formula  symmetry  system  method  remark  result
amorphous indium gallium zinc oxide with an atomic ratio of In:Ga:Zn = 2:1:1  -  O atom (bonded to 3 In and 1 Zn; 3.05 Å from the defect) at an O vacancy (charge 0; the missing O was bonded to 1 In and 2 Ga; nearest metals Ga at 1.1 Å, Ga at 1.7 Å, In at 2.6 Å, In at 3.0 Å and Zn at 3.3 Å)  HSE06 on r2SCAN geometries  such values missed their lab check; a learned potential made the glass; the sign means little, as η is near 1  quadrupole coupling C_Q of ¹⁷O 1.15 MHz
AlN(10-10) passivated with one NH2 group per top-layer Al and one H atom per top-layer N  -  reaction N-H* + SiH2(NEt2)2 → N-SiH2(NEt2)* + HNEt2 (first ligand exchange), 0.93 nm² cell  rev-vdW-DF2//r2SCAN+rVV10  not checked against measurements  adsorption energy before reaction (negative if bound) -0.68 eV; reaction energy (from the separated reactants to the separated products) -0.19 eV; reaction energy (from the separated reactants to the separated products, at the best site found) -0.40 eV; reaction energy (from the separated reactants to the adsorbed products, before desorption) -0.67 eV; desorption energy of the gaseous product 0.48 eV
gas-phase dissociation CoCp(CO)(NCMe) → CoCp(CO) + MeCN  -  NCMe: acetonitrile  PBE0-D3(BJ)//ωB97X-D3(BJ)  not checked against measurements; a ground state's spin is unsure  bond dissociation energy at 0 K 0.45 eV
an extra Co atom in amorphous As2Se3  -  charge +3, Fermi level at mid-gap, mean over cells' lowest sites  HSE06 on r2SCAN geometries  not checked against measurements; a learned potential made the glass; charge or spin leaves the guest in some cells; an electronic state is unsure; the guest binds to a flaw of the glass in some cells; this method may prefer other sites  solution energy (against a free Co atom) -1.97 eV
MgZnO2  Pmc2_1  Mn-for-Mg substitution (Mn_Mg), an ordered alloy  DD-RSH-CAM  this method missed its lab check on levels  zero phonon line (electron capture at charge +1) 3.34 eV; relaxation energy (electron capture at charge +1) 1.59 eV; mean phonon energy (electron capture at charge +1) 78 meV; lower bound on the Huang Rhys factor (electron capture at charge +1) 20.5; classical barrier to nonradiative capture (electron capture at charge +1) 0.48 eV; emission peak if radiative (electron capture at charge +1) 1.75 eV
the reaction AlH(CH3)2* → Al(CH3)2* + H* on Al-terminated γ-TiAl(110) precovered with 7.3 I per nm²  -  1.37 nm² cell  harmonic transition-state theory on RPBE//rev-vdW-DF2  the surface itself rearranges; the layer rearranges into a lower form than its reference; an adsorbed state may be short-lived; the layer has a lower arrangement that the search missed; counts from the reactant's rearranged layer; the search may have missed a lower arrangement of the layer; may include a further rebuilding of the surface; the barrier may be too low, as DFT didn't follow the whole path  log10 of the forward rate constant in s⁻¹ (200 °C) 9.0; log10 of the forward rate constant in s⁻¹ (300 °C) 9.6; log10 of the forward rate constant in s⁻¹ (400 °C) 10.0; log10 of the backward rate constant in s⁻¹ (300 °C, per site at unit coverages) 1.2
hydroxylated β-Ga2O3(010) at a terminal OH coverage of 5.8 nm⁻² and a bridging OH coverage of 5.8 nm⁻²  -  surface O atom (bonded to H, and to Sn of the adsorbate; accepting an H bond from O; 0.5 Å above the adsorbate-free surface's top heavy atom) beside the adsorbed product of the step O-Sn(NMe2)3* + H2O → O-Sn(NMe2)2(OH)* + HNMe2 (earlier: Sn(NMe2)4 binds at O-H and loses NMe2 as HNMe2), coverage 0.73 per nm²  HSE06 ΔSCF on r2SCAN+rVV10 geometries  its lab check passed, but had no case like this; the product may have lower forms  core-level O 1s binding energy (from the vacuum level of the adsorbate-free surface, calibrated to one measured line) 536.64 eV; core-level O 1s binding-energy shift (relative to the substrate's own line) 0.89 eV
InGaZnO4  -  oxygen recoil atom, layered, Ga/Zn-ordered structure, axes b < a < c, bonded to 1 Ga and 3 In, 182-atom cell at 0 K, kicked along [-0.93 1 -0.13], 51° from pointing at a bonded neighbour, on a line that passes 0.7 Å from the O atom 3.3 Å ahead, one trajectory after a recoil of 20.6 eV  r2SCAN molecular dynamics  may be off, as a trajectory didn't conserve energy well  distance of the struck atom from its site (at 28.31 fs) 3.13 Å; distance of the struck atom from its site (at 41.35 fs) 3.69 Å; distance of the struck atom from its site (at 62.16 fs) 4.36 Å; distance of the struck atom from its site (at 92.79 fs) 5.34 Å; distance of the struck atom from its site (at 140.37 fs) 5.07 Å; distance of the struck atom from its site (at 207.97 fs) 5.14 Å
antiferrodistortive SrTiO3  -  Cr-for-Ti substitution (Cr_Ti), net spin 0 μB at charge +2 and 1 μB at charge +1  HSE06  the same atoms are lower as another defect; depends on the cell's size; may include a distortion of the host itself  mass-weighted displacement ΔQ between the charge states (+2/+1) 2.19 amu^½ Å; largest displacement of an atom between the charge states (+2/+1) 0.09 Å
ordinary Si-Si bond with one extra N, near the interface of Si4O5N2 with Si(001)  -  0.1 Å into the amorphous Si4O5N2 from interface 2  HSE06  one site in one model; a lower state of another sort isn't counted; the defect moves or rebonds away from this site; not checked against measurements  binding energy (positive if bound) relative to a free N atom (Fermi level at the VBM of Si) 5.95 eV; binding energy (positive if bound) relative to a free N atom (Fermi level at the CBM of Si) 6.20 eV
AlF3/α-AlF3(01-12) with one AlF3 unit added  -  ligand transfer F* + B(CH3)3 → CH3* + BF(CH3)2, which hands CH3 to the added Al atom (originally bonded to 5 F), 1.92 nm² cell  r2SCAN+rVV10  the product has a lower form  length of the new C-Al bond in the product 1.91 Å
Cl on N's site beside Cl on N's site in free-standing monolayer h-BN  -  -  r2SCAN+rVV10 with spin–orbit coupling  the same atoms are lower as another defect; an unsure charge correction; such values missed their lab check  transition level above valence band (+2/+1) -0.92 eV; transition level relative to the vacuum level (+2/+1) -6.96 eV; transition level above valence band (-1/-2) 5.84 eV; transition level relative to the vacuum level (-1/-2) -0.20 eV
inward migration of atomic nitrogen at the (111) surface of iridium  -  1.7 N atoms/nm², from its most stable site up to 2.15 Å deep to that 2.15 to 4.3 Å deep  rev-vdW-DF2  not checked against measurements; not the effective barrier, as the route passes a lower minimum that would trap the atom  energy of the saddle point relative to the starting site (without zero-point energy) 3.45 eV
silicon–hydrogen bond cleavage by the NH2O⁻ ion in water for silicon modeled as a Si(SiH3)(OH)2-H cluster  -  3 further explicit waters, etchant at 1 mol/L, associative path  r2SCAN-D4/SMD//B3LYP-D4  this method missed its lab check  Gibbs energy of the product complex relative to the separated reactants (25 °C) -103.4 kJ/mol
freestanding (011)-oriented HfO2 thin film 4 cation layers thick, cut from the ferroelectric orthorhombic Pca2_1 phase  -  polar axis c, with 3 H2O taken up on each face and 1 × (H⁺ taken off on the positive face and H⁺ added on the negative face) per 37 Å² cell  HSE06 on r2SCAN+rVV10 geometries  not checked against measurements; the bare film is only metastable  energy change from the bare film (per cell, taking up H2O, negative if favorable) -8.360 eV
amorphous indium gallium zinc oxide with an atomic ratio of In:Ga:Zn = 1:3:2  -  Ga atom (bonded to 4 O; 3.80 Å from the defect) at an O vacancy holding two H (charge +2; as one H on metal and a hydroxyl; the missing O was bonded to 2 Ga and 2 Zn; nearest metals Zn at 1.5 Å, Ga at 1.9 Å, Zn at 2.2 Å, Ga at 2.3 Å and Ga at 3.3 Å)  r2SCAN  such values missed their lab check; a learned potential made the glass  quadrupole coupling C_Q of ⁷¹Ga -18.5 MHz; field-gradient asymmetry η 0.55
Ba,Mo-codoped polar orthorhombic HfO2 (Pca2₁) with 3.12% Ba and 3.12% Mo on the cation sites  -  stress-free, one quasi-random Hf30BaMoO64 cell, uniform polarization reversal with the polar and spacer layers swapping roles  PBEsol  the same calculation in r2SCAN+rVV10 missed its lab check; real films switch at far lower fields  intrinsic coercive field from the path's steepest slope (forward) 9.5 MV/cm; intrinsic coercive field from the path's steepest slope (backward) 10.4 MV/cm
shorted MIM capacitor with a wurtzite Al0.67Sc0.33N(0001) dielectric and Pt(111) electrodes  -  8 cation planes thick, ordered alloy with zigzag chains of the rarer cation, fcc Pt strained to fit the film, abrupt single-domain model, with 1 N removed and 1 O added for each outermost cation at its top interface, polarized away from the top interface  TASK on r2SCAN+rVV10 geometries  not checked against measurements  shift of the top interface's electron barrier from the stoichiometric interface's -0.09 eV
Ag-for-Mo substitution in a freestanding 2H-phase MoSe2 monolayer  -  -  dielectric-dependent range-separated hybrid r2SCAN  the defect holds the carrier little better than the perfect sheet does; such values missed their lab check  transition level above valence band (-1/-2) 2.44 eV; transition level below conduction band (-1/-2) 0.00 eV; transition level relative to the vacuum level (-1/-2) -3.55 eV
(Sc, V):ZrO2, antipolar orthorhombic Pbca, Sc/(all cations) = 6.25%, V/(all cations) = 6.25%  -  stress-free, one quasi-random Zr28Sc2V2O64 cell  r2SCAN+rVV10  not checked against measurements  calculated band gap (counting any defect levels) 2.05 eV
clean 2×1-reconstructed Si(001) surface  -  band of the rock of BH2 bonded to Si and Sn (one mode per cell) at the reacting site after the step BH3(g) → BH2* + H* (at the two atoms of one dimer (bare Si and bare Sn)), 2.4 nm² cell  r2SCAN+rVV10  not checked against measurements; the product may have lower forms  infrared intensity (per cell, field normal to the surface) 0.0 km/mol
polar o-Hf0.5Zr0.5O2 with 6.25% of the cations replaced by Mg and 3.12% of the O sites left vacant as compensation  -  (111) film at +2% biaxial strain, one quasi-random Hf15Zr15Mg2O62 cell, uniform polarization reversal through the tetragonal structure  r2SCAN+rVV10  the tetragonal structure is distorted  volume per cation site (at the transition state) 33.93 Å³; calculated band gap (at the transition state) 4.42 eV
α-cristobalite SiO2(101) surface with 4.9 NH2 groups per nm²  -  etch step (*O)3SiF + HF(g) + NH3(g) → (*O)2SiF2 + *OH + NH3(g) (HF breaking the Si-O back bond, with NH3 as the proton's relay), 1.63 nm² cell  HSE06-D3(BJ)//r2SCAN+rVV10  r2SCAN+rVV10 missed its lab check on barriers; a better way to the gas may need less; the surface is metastable, as it has a lower form  overall barrier (largest rise from any state to a later one, desorption included) 1.32 eV
a regular Si-O bond near the interface of amorphous Al2O3 on amorphous SiO2  -  0.4 Å into the amorphous Al2O3 from interface 1, total charge 0, reaction: among the atoms of Si-O + a free H atom, a step that breaks Al-O, Al-O and Al-O and forms Al-O and O-H  LC-ωPBE  one path at one site in one model; a more direct path may be much lower; not checked against measurements  energy of the transition state relative to the neutral site alone and a free H atom 2.16 eV